Relaxed structures from a DFT study of an N vacancy near the interface of Al2SiO5 on GaN(0001)

They can include metastable forms and reference structures, such as a clean host or a free molecule. Learned potentials proposed many of the starting structures, and made any amorphous part.

A periodic cell (Al60Ga150H8N149O152Si30, charge -2, net moment 1 μB), relaxed in HSE06:
549
Lattice="11.037 11.47 0 -11.92 11.47 0 0.5053 -0.5656 23.5528" pbc="T T T"
N -0.314 4.724 0.001
N 4.921 6.322 0.036
N 3.145 12.39 0.045
N 0.471 1.674 0.073
N -3.4 5.554 0.09
N -4.228 8.616 0.083
N 7.233 8.595 0.072
N -10.488 10.143 0.061
N -2.091 10.856 0.064
N 9.379 10.865 0.099
N -8.341 12.414 0.051
N 0.027 13.103 0.07
N 2.252 15.43 0.104
N -3.857 17.024 0.102
N -1.639 19.313 0.086
N 2.664 4.002 0.174
Ga 0.998 7.94 0.184
Ga -3.446 12.176 0.489
Ga 8.012 12.188 0.511
Ga -6.543 12.989 0.504
Ga 4.94 12.959 0.486
Ga -1.576 6.037 0.611
Ga -4.773 6.827 0.629
Ga -5.622 9.838 0.583
Ga 5.855 9.842 0.581
Ga 2.782 10.526 0.599
Ga -8.665 10.574 0.61
Ga -4.355 15.201 0.558
Ga 7.136 15.209 0.553
Ga -7.447 16.02 0.623
Ga 4.069 15.984 0.581
Ga 0.977 16.763 0.643
Ga -2.055 17.469 0.628
Ga 3.192 19.011 0.551
Ga -0.794 3.011 0.667
Ga 3.554 7.573 0.679
Ga -2.45 9.033 0.69
Ga -0.292 11.29 0.686
Ga -11.814 11.395 0.726
Ga 1.798 13.645 0.692
Ga -9.685 13.695 0.715
Ga -1.227 14.446 0.652
Ga -5.256 18.294 0.654
Ga 0.142 19.806 0.672
Ga -2.989 20.547 0.739
Ga 1.397 5.394 0.758
N -3.88 3.736 2.525
N -7.862 7.559 2.546
N -5.628 9.878 2.544
N -3.441 12.147 2.476
N 8.031 12.151 2.495
N -6.518 12.913 2.489
N 4.96 12.913 2.479
N -4.314 15.2 2.529
N -0.792 2.966 2.616
N -1.651 6.029 2.582
N -4.756 6.804 2.588
N 0.59 8.298 2.591
N -2.511 9.08 2.62
N 5.861 9.882 2.55
N -8.717 10.612 2.571
N 2.766 10.612 2.566
N -11.823 11.376 2.647
N -0.329 11.356 2.615
N -9.621 13.645 2.643
N 1.854 13.658 2.619
N -1.223 14.437 2.599
N -7.4 15.962 2.598
N 4.071 15.965 2.556
N 0.989 16.762 2.594
N -2.086 17.501 2.586
N -5.182 18.27 2.612
N 0.123 19.801 2.604
N 1.428 5.237 2.727
N 3.676 7.561 2.677
N -2.969 20.564 2.657
Ga -2.569 2.463 3.179
Ga 2.761 3.977 3.241
Ga -0.345 4.758 3.246
Ga -3.42 5.527 3.178
Ga -6.527 6.284 3.17
Ga 4.968 6.276 3.228
Ga 1.88 7.063 3.23
Ga -1.139 7.812 3.194
Ga -4.294 8.588 3.186
Ga 7.156 8.588 3.22
Ga -7.392 9.336 3.183
Ga 4.089 9.349 3.211
Ga 1.005 10.044 3.194
Ga -10.473 10.116 3.243
Ga -2.107 10.873 3.197
Ga 9.352 10.894 3.232
Ga -5.194 11.654 3.167
Ga 6.275 11.656 3.176
Ga -8.269 12.389 3.206
Ga 3.202 12.381 3.189
Ga 0.093 13.138 3.233
Ga -3.002 13.922 3.17
Ga -6.08 14.694 3.176
Ga 5.395 14.693 3.159
Ga 2.313 15.458 3.191
Ga -0.771 16.223 3.216
Ga -3.866 16.986 3.192
Ga 1.446 18.528 3.239
Ga -1.643 19.28 3.24
Ga 0.531 1.7 3.265
N -2.555 2.456 5.141
N -3.432 5.519 5.145
N -6.53 6.286 5.133
N -4.315 8.59 5.15
N -7.402 9.345 5.149
N -5.192 11.647 5.134
N 6.284 11.651 5.143
N -2.989 13.925 5.132
N -6.073 14.688 5.14
N 5.395 14.696 5.125
N 0.542 1.687 5.215
N 2.763 3.966 5.204
N -0.346 4.746 5.198
N 4.97 6.271 5.185
N 1.883 7.05 5.215
N -1.209 7.82 5.18
N 7.164 8.589 5.177
N 4.084 9.361 5.179
N -10.486 10.116 5.194
N 0.997 10.119 5.182
N -2.108 10.884 5.156
N 9.369 10.886 5.182
N -8.28 12.389 5.17
N 3.196 12.4 5.156
N 0.101 13.157 5.188
N 2.306 15.455 5.155
N -0.77 16.222 5.165
N -3.86 16.986 5.155
N 1.431 18.529 5.186
N -1.646 19.293 5.189
Ga 0.098 -0.095 5.835
Ga 2.318 2.195 5.826
Ga -0.792 2.97 5.797
Ga -3.878 3.735 5.762
Ga 4.524 4.496 5.796
Ga 1.437 5.264 5.787
Ga -1.661 6.04 5.774
Ga -4.765 6.798 5.755
Ga 6.723 6.794 5.785
Ga -7.83 7.562 5.794
Ga 3.65 7.562 5.793
Ga 0.563 8.334 5.803
Ga -2.541 9.089 5.775
Ga 8.929 9.095 5.8
Ga -5.639 9.86 5.779
Ga 5.836 9.866 5.801
Ga -8.716 10.611 5.823
Ga 2.752 10.617 5.815
Ga -0.337 11.365 5.81
Ga -3.426 12.148 5.783
Ga 8.043 12.157 5.797
Ga -6.519 12.916 5.782
Ga 4.952 12.921 5.776
Ga 1.873 13.672 5.798
Ga -1.225 14.435 5.778
Ga -4.312 15.197 5.769
Ga 4.074 15.975 5.765
Ga 0.996 16.735 5.791
Ga -2.094 17.499 5.779
Ga 0.119 19.808 5.829
N -3.878 3.73 7.721
N 4.512 4.502 7.749
N 1.437 5.265 7.748
N -1.651 6.036 7.724
N -4.775 6.797 7.714
N 6.716 6.796 7.737
N -7.833 7.56 7.743
N 3.655 7.562 7.75
N -2.55 9.095 7.741
N -5.651 9.866 7.739
N -3.42 12.154 7.739
N 8.056 12.154 7.75
N -6.534 12.925 7.734
N 4.942 12.93 7.728
N -1.22 14.444 7.734
N -4.313 15.198 7.726
N 4.063 15.979 7.722
N 0.997 16.743 7.741
N -2.084 17.505 7.725
N 0.09 -0.102 7.803
N 2.307 2.191 7.798
N -0.783 2.967 7.75
N 0.568 8.357 7.776
N 8.935 9.092 7.757
N 5.834 9.869 7.757
N -8.729 10.61 7.791
N 2.749 10.617 7.788
N -0.354 11.373 7.787
N 1.865 13.673 7.775
N 0.129 19.825 7.784
Ga -0.326 4.757 8.345
Ga -3.428 5.533 8.298
Ga -1.203 7.824 8.345
Ga -4.321 8.579 8.349
Ga -5.198 11.661 8.34
Ga 6.275 11.666 8.348
Ga -3.863 16.998 8.31
Ga 0.524 1.691 8.397
Ga -2.544 2.471 8.373
Ga 2.753 3.999 8.387
Ga -6.532 6.278 8.392
Ga 4.949 6.279 8.398
Ga 1.891 7.055 8.367
Ga 7.159 8.58 8.367
Ga -7.404 9.324 8.422
Ga 4.071 9.326 8.42
Ga -2.126 10.864 8.413
Ga 9.349 10.866 8.426
Ga -8.274 12.386 8.414
Ga 3.199 12.391 8.402
Ga 0.084 13.161 8.381
Ga -2.979 13.938 8.368
Ga -6.09 14.71 8.367
Ga 5.381 14.716 8.355
Ga 2.313 15.471 8.382
Ga -0.764 16.225 8.351
Ga 1.45 18.525 8.385
Ga -1.644 19.291 8.362
Ga -10.487 10.134 8.473
Ga 0.99 10.135 8.455
N -3.41 5.546 10.227
N -3.843 17.013 10.237
N -2.532 2.489 10.335
N -0.314 4.752 10.301
N 1.896 7.052 10.305
N -1.175 7.812 10.286
N -4.339 8.568 10.293
N 7.145 8.569 10.309
N -5.205 11.695 10.266
N 6.267 11.699 10.274
N -2.968 13.96 10.332
N -6.099 14.729 10.314
N 5.371 14.735 10.304
N -0.751 16.224 10.304
N 1.452 18.523 10.32
N -1.613 19.281 10.3
N 0.504 1.688 10.363
N 2.741 4 10.359
N -6.541 6.257 10.354
N 4.943 6.255 10.36
N -7.407 9.296 10.377
N 4.071 9.299 10.376
N -2.17 10.859 10.4
N 9.306 10.86 10.406
N -8.277 12.382 10.386
N 3.196 12.388 10.374
N 0.062 13.163 10.35
N 2.299 15.476 10.354
N -10.502 10.168 10.491
N 0.976 10.174 10.476
Ga -3.882 3.793 10.843
Ga -1.65 6.039 10.834
Ga -2.088 17.507 10.847
Ga 2.289 2.203 10.882
Ga 1.431 5.301 10.937
Ga -4.761 6.778 10.878
Ga 6.72 6.775 10.884
Ga 0.58 8.322 10.915
Ga -5.633 9.883 10.892
Ga 5.841 9.884 10.898
Ga -6.511 12.933 10.94
Ga 4.957 12.939 10.933
Ga 1.845 13.675 10.875
Ga -4.318 15.26 10.855
Ga 0.139 19.79 10.944
Ga -0.779 3.005 10.967
Ga 4.5 4.503 11.03
Ga -2.569 9.016 10.988
Ga 8.911 9.019 11.002
Ga -0.435 11.408 11.038
Ga 11.04 11.406 11.048
Ga -3.479 12.186 10.96
Ga 7.995 12.186 10.966
Ga -1.218 14.476 10.967
Ga 4.057 15.976 11.035
Ga 0.991 16.769 10.954
Ga -7.842 7.52 11.104
Ga 3.634 7.52 11.093
Ga -8.663 10.589 11.108
Ga 2.812 10.592 11.098
H -2.471 8.642 12.472
H -2.877 20.139 12.489
O 6.011 10.34 12.61
O -5.49 10.351 12.605
O 2.231 2.094 12.745
O -3.914 3.836 12.69
O -1.693 5.67 12.681
O -4.637 6.415 12.669
O 0.947 8.184 12.721
O 1.784 13.58 12.736
O -4.348 15.306 12.704
O -2.126 17.148 12.693
O -5.064 17.887 12.672
O 1.179 5.455 12.838
O -3.581 12.572 12.83
O 7.895 12.565 12.835
O -6.463 13.291 12.8
O 5.003 13.302 12.792
O 0.5 19.649 12.758
O -0.407 0.382 12.899
O -0.377 3.16 12.874
O 4.165 4.155 12.9
O 3.557 7.081 12.871
O -8.19 10.444 12.878
O 3.306 10.469 12.865
O -0.842 11.863 12.894
O -0.819 14.638 12.873
O 3.713 15.643 12.91
O 0.738 16.928 12.855
O 3.108 18.552 12.882
Al -4.813 13.745 13.425
Al 6.658 13.745 13.409
Al 0.61 1.779 13.504
Al -0.342 4.837 13.461
Al -3.29 5.439 13.486
Al 0.17 13.261 13.504
Al -0.784 16.309 13.484
Al -3.724 16.908 13.499
Al -8.055 13.712 13.597
Al 3.414 13.724 13.598
Al 2.15 6.648 13.767
Al 1.701 18.13 13.786
Al -2.422 11.676 13.883
Al 9.051 11.672 13.897
O -3.343 10.113 13.977
O 8.141 10.101 14.006
Si 0.547 8.818 14.149
Si -5.027 10.09 14.086
Si 6.456 10.082 14.097
Si 0.104 20.291 14.187
Al 6.362 7.047 14.274
Al -5.115 7.054 14.274
Si 4.282 4.763 14.426
O -0.988 8.907 14.437
O -10.149 10.204 14.434
O 1.342 10.192 14.409
Si -8.614 10.8 14.372
Si 2.867 10.809 14.359
Si 3.831 16.247 14.44
O -1.428 20.355 14.49
O -3.343 7.061 14.598
O -5.528 8.658 14.61
O 5.953 8.65 14.62
O -8.466 12.368 14.637
O 2.989 12.378 14.628
O -3.788 18.515 14.612
O 5.563 5.601 14.817
Al -2.642 8.661 14.828
O 5.11 17.088 14.828
O -2.762 4.504 14.873
Al 8.83 8.645 14.855
O -3.155 15.963 14.871
O 1.139 7.53 15.034
O 2.953 5.506 15.06
O -4.826 13.893 15.097
O 6.641 13.887 15.077
O -7.826 14.725 15.123
O 3.637 14.736 15.129
O 2.507 16.994 15.095
O 0.711 19.014 15.081
O 0.773 1.692 15.172
O -0.308 5.246 15.23
O -5.441 11.188 15.162
O 6.041 11.187 15.163
O 0.326 13.209 15.177
O -0.722 16.727 15.257
O -2.221 12.25 15.463
O 9.257 12.234 15.478
O -7.928 10.282 15.828
O 3.557 10.302 15.814
Si -1.729 4.755 16.007
Si -2.147 16.24 16.024
Al 0.087 6.748 16.398
O -2.871 9.31 16.376
O 8.606 9.254 16.417
Al -0.343 18.235 16.442
Al 1.057 0.804 16.56
Al -6.308 11.109 16.648
Al 0.621 12.32 16.563
Si -5.267 13.919 16.593
Si 6.214 13.912 16.576
Al 5.179 11.115 16.652
Al -8.319 13.873 16.734
Al 3.178 13.891 16.747
O -1.376 3.346 16.778
O 0.771 10.605 16.826
O -6.628 12.99 16.834
O 4.844 13 16.824
O -1.813 14.858 16.847
O 1.779 3.495 16.893
Al 2.782 5.035 16.929
O -1.777 6.1 16.947
O -10.705 10.562 16.866
O -2.212 17.596 16.948
Al -2.449 12.82 17.027
Al 9.034 12.866 17.024
O 1.331 14.992 16.957
Al 2.341 16.527 16.966
O 6.144 15.36 17.224
O 1.476 6.186 17.328
O -0.318 8.171 17.32
O -9.238 12.441 17.286
O 2.243 12.47 17.293
O -5.363 15.36 17.251
Al -8.822 10.635 17.378
Al 2.658 10.66 17.358
O 1.027 17.663 17.418
O -0.753 19.626 17.419
O -4.161 13.1 17.547
O 7.3 13.063 17.514
Al 0.235 3.228 17.623
O 3.917 6.585 17.6
O 3.973 3.869 17.75
O 6.727 6.739 17.744
Al -0.211 14.719 17.684
O 3.451 18.084 17.692
O -0.162 1.384 17.849
O -4.76 6.761 17.756
Si -3.329 9.714 17.813
Si 8.146 9.716 17.839
O -4.941 10.153 17.776
O 6.536 10.154 17.778
O 3.56 15.367 17.751
Si 0.397 9.435 17.905
O -0.618 12.872 17.867
Si -0.042 20.902 17.982
O 2.03 9.064 18.103
O -9.448 9.06 18.199
O -7.269 10.804 18.199
O 4.209 10.815 18.193
O -2.557 11.208 18.231
O 8.929 11.195 18.239
Al -3.482 18.206 18.234
Al -3.033 6.71 18.25
Al 2.445 7.338 18.329
Si -6.156 6.898 18.528
Si 5.314 6.875 18.491
Al 1.977 18.799 18.458
Al -6.415 15.554 18.623
Al 5.114 15.559 18.608
O -3.014 8.442 18.761
O 8.447 8.446 18.808
O -0.168 4.082 19.053
O -0.23 10.209 19.133
O -0.594 15.572 19.142
O 4.952 8.292 19.177
Al 5.41 10.022 19.201
Al -6.046 10.064 19.217
O -0.661 21.7 19.202
O -2.287 2.514 19.336
O -2.643 5.272 19.261
O -6.508 8.311 19.253
Al -1.163 11.625 19.251
Al 10.31 11.652 19.251
O -3.058 16.792 19.271
Al -4.396 13.241 19.422
Al 7.116 13.215 19.397
O -2.758 14.03 19.444
Si -1.682 4.056 19.629
O 5.311 5.596 19.553
O 5.759 14.295 19.643
O 4.918 17.064 19.56
O -5.749 14.313 19.675
Si -2.139 15.563 19.657
O 2.068 6.901 19.885
O -4.86 11.599 20
O 6.69 11.577 20.008
O 1.62 18.425 20.055
O -0.767 0.913 20.909
O -1.243 12.385 20.895
O 5.367 10.001 21.048
O -6.165 10.039 21.075
O -1.339 3.732 21.246
O -0.042 5.948 21.215
O 2.937 9.118 21.236
O 1.44 2.643 21.34
O -2.158 7.403 21.291
O -3.492 9.873 21.338
O -10.177 11.115 21.33
O 1.258 11.085 21.267
O 7.262 13.526 21.325
O 0.975 14.036 21.338
O -1.774 15.288 21.284
O 1.875 16.197 21.335
O -2.536 18.764 21.331
Si 2.296 6.587 21.436
O -5.171 7.528 21.385
O 6.311 7.509 21.368
O 0.17 8.677 21.351
O -8.573 9.041 21.385
O 8.041 9.816 21.359
O -4.26 13.53 21.355
O 4.173 14.12 21.418
O -7.346 14.31 21.443
O 2.224 4.898 21.5
Al -5.835 5.895 21.534
Si -4.765 10.821 21.489
Si 6.766 10.775 21.473
Al -2.483 13.626 21.546
Si 5.809 14.431 21.513
Si -5.696 14.494 21.538
O -5.232 16.034 21.524
O 6.232 15.979 21.507
O -0.137 17.509 21.503
Si 1.949 17.83 21.512
O 3.584 18.162 21.522
O -0.221 20.128 21.478
Al -2.019 2.118 21.583
Al 5.585 5.913 21.573
O 3.974 6.736 21.583
Al -6.89 8.45 21.571
Al 4.566 8.472 21.62
Al 0.027 15.7 21.613
Al 0.429 4.306 21.65
Al 7.904 8.108 21.727
Al -3.594 8.174 21.748
Al 0.87 1.049 21.764
Si -0.643 7.313 21.785
Si -9.972 9.607 21.842
Si 1.499 9.56 21.768
Al 0.388 12.447 21.768
Al 2.608 14.677 21.813
Al 3.006 3.375 21.88
Si -1.051 18.791 21.886
H -2.925 5.009 22.624
H -1.571 10.205 22.601
H 9.887 10.222 22.634
H -7.903 11.848 22.586
H 3.584 11.806 22.58
H -3.408 16.481 22.637
N 6.748 11.136 23.241
N -4.758 11.145 23.26
N -2.456 13.399 23.438
N -5.624 14.194 23.434
N 5.879 14.163 23.415
N 1.867 17.995 23.392
N -2.016 1.917 23.462
N -6.01 5.725 23.549
N -0.618 7.245 23.544
N -6.853 8.753 23.522
N 4.653 8.776 23.527
N 1.525 9.516 23.526
N -0.233 15.633 23.539
